Formula  Space group  Method  Result
tetragonal platinum tin phosphide (Pt7SnP2)  I4/mmm, No. 139  r2SCAN  Vzz at the Sn nucleus 5.96 ×10²¹ V/m²; Sn-site field-gradient asymmetry parameter 0.00; Vzz at the P nucleus -0.23 ×10²¹ V/m²; P-site field-gradient asymmetry parameter 0.00
CaPdVO5  P-1  r2SCAN  Vzz at the Ca nucleus 2.18 ×10²¹ V/m²; Ca-site field-gradient asymmetry parameter 1; magnitude of CQ(Ca) 2.15 MHz; position of the highest-frequency peak in the calcium NQR spectrum 0.412 MHz; Vzz at the V nucleus -3.03 ×10²¹ V/m²; V-site field-gradient asymmetry parameter 0.99
Ca3Co2Ge7  Cmmm  r2SCAN  Vzz at the Co nucleus 2.39 ×10²¹ V/m²; Co-site field-gradient asymmetry parameter 0.45; magnitude of CQ(Co) 24.2 MHz; position of the highest-frequency peak in the cobalt NQR spectrum 5.08 MHz
RaVSi2O7  I4/mmm  r2SCAN+U  Vzz at the Si nucleus -1.78 ×10²¹ V/m²; Si-site field-gradient asymmetry parameter 0.65
orthorhombic lanthanum nickel nitride (La2NiN3)  Immm, No. 71  r2SCAN  Vzz at the La nucleus -8.65 ×10²¹ V/m²; La-site field-gradient asymmetry parameter 0.57; magnitude of CQ(La) 43.1 MHz; position of the highest-frequency peak in the lanthanum NQR spectrum 8.93 MHz; Vzz at the Ni nucleus -9.16 ×10²¹ V/m²; Ni-site field-gradient asymmetry parameter 0.59
La2YAl2  Immm  r2SCAN  Vzz at the Al nucleus 1.19 ×10²¹ V/m²; Al-site field-gradient asymmetry parameter 0.96; magnitude of CQ(Al) 4.23 MHz; position of the highest-frequency peak in the aluminum NQR spectrum 1.13 MHz
monoclinic cesium nickel palladium fluoride (Cs2NiPd3F12)  C2/m, No. 12  r2SCAN+U  Vzz at the Cs nucleus -3.92 ×10²¹ V/m²; Cs-site field-gradient asymmetry parameter 0.07; magnitude of CQ(Cs) 0.325 MHz; position of the highest-frequency peak in the cesium NQR spectrum 0.070 MHz; Vzz at the Ni nucleus -5.01 ×10²¹ V/m²; Ni-site field-gradient asymmetry parameter 0.13
hexagonal lanthanum lead selenide (La5Pb3Se)  P63/mcm, No. 193  r2SCAN  Vzz at the Pb nucleus 22.7 ×10²¹ V/m²; Pb-site field-gradient asymmetry parameter 0.06; Vzz at the Se nucleus -2.42 ×10²¹ V/m²; Se-site field-gradient asymmetry parameter 0.00
ScRh6Ir  P4/mmm  r2SCAN  Vzz at the Sc nucleus -0.82 ×10²¹ V/m²; Sc-site field-gradient asymmetry parameter 0.00; magnitude of CQ(Sc) 4.36 MHz; position of the highest-frequency peak in the scandium NQR spectrum 0.935 MHz
tetragonal thallium aluminum selenide (TlAlSe2)  I4/mcm, No. 140  r2SCAN+rVV10  Vzz at the Tl nucleus 0.097 ×10²¹ V/m²; Tl-site field-gradient asymmetry parameter 0.00; Vzz at the Al nucleus -0.81 ×10²¹ V/m²; Al-site field-gradient asymmetry parameter 0.00; magnitude of CQ(Al) 2.86 MHz; position of the highest-frequency peak in the aluminum NQR spectrum 0.858 MHz
rhombohedral rubidium yttrium titanium sulfide (Rb3Y3TiS8)  R-3m, No. 166  r2SCAN+rVV10  Vzz at the Ti nucleus 0.181 ×10²¹ V/m²; Ti-site field-gradient asymmetry parameter 0.00; magnitude of CQ(Ti) 1.08 MHz; position of the highest-frequency peak in the titanium NQR spectrum 0.231 MHz
artroeite (PbAl(OH)2F3)  -  r2SCAN+rVV10  Vzz at the Pb nucleus -18.7 ×10²¹ V/m²; Pb-site field-gradient asymmetry parameter 0.78; Vzz at the Al nucleus 0.28 ×10²¹ V/m²; Al-site field-gradient asymmetry parameter 0.92; magnitude of CQ(Al) 0.993 MHz; position of the highest-frequency peak in the aluminum NQR spectrum 0.266 MHz
rhombohedral indium tantalum sulfide (In2Ta3S6)  R32, No. 155  r2SCAN  Vzz at the In nucleus -5.47 ×10²¹ V/m²; In-site field-gradient asymmetry parameter 0.00; magnitude of CQ(In) 102 MHz; position of the highest-frequency peak in the indium NQR spectrum 17.0 MHz; Vzz at the S nucleus 2.29 ×10²¹ V/m²; S-site field-gradient asymmetry parameter 0.59
tetragonal lanthanum copper arsenide (LaCuAs2)  I4/mmm, No. 139  r2SCAN  Vzz at the La nucleus 0.85 ×10²¹ V/m²; La-site field-gradient asymmetry parameter 0.00; magnitude of CQ(La) 4.24 MHz; position of the highest-frequency peak in the lanthanum NQR spectrum 0.909 MHz; Vzz at the Cu nucleus 0.92 ×10²¹ V/m²; Cu-site field-gradient asymmetry parameter 0.00
monoclinic CsThTe2Br  P21/m, No. 11  r2SCAN+rVV10  Vzz at the Cs nucleus -4.75 ×10²¹ V/m²; Cs-site field-gradient asymmetry parameter 0.30; magnitude of CQ(Cs) 0.394 MHz; position of the highest-frequency peak in the cesium NQR spectrum 0.084 MHz; Vzz at the Th nucleus 6.36 ×10²¹ V/m²; Th-site field-gradient asymmetry parameter 0.13
tetragonal gallium chromium tantalum oxide (GaCrTaO6)  P42nm, No. 102  r2SCAN+U  Vzz at the Ga nucleus 1.95 ×10²¹ V/m²; Ga-site field-gradient asymmetry parameter 0.43; magnitude of CQ(Ga) 8.04 MHz; position of the highest-frequency peak in the gallium NQR spectrum 4.14 MHz; Vzz at the Cr nucleus -8.50 ×10²¹ V/m²; Cr-site field-gradient asymmetry parameter 0.39